DFT results

Calculations on H_i in a-In-Ga-Sn-O (In:Ga:Sn = 4:1:1) (averaged across samples, EF at the CBM, relative to half the H2 energy) with HISS (remark: a learned potential made the glass; not checked against measurements) yield an E_form (q = +1, most stable site) of -1.30 eV and an E_form at the most stable site (q = -1, hydride only for q = -1) of 0.64 eV.
Calculations on H interstitial in low-density amorphous InGaZnO4 (5.24 g/cm³) (simulation cell of 168 atoms, sample ID 7, Fermi level at the conduction band bottom, energies vs. ½H2) with HSE06 (remark: a learned potential made the glass; not checked against measurements) yield an E_form (q = +1, most stable site) of -1.08 eV and an E_form at the most stable site (q = -1, hydride only for q = -1) of 0.35 eV.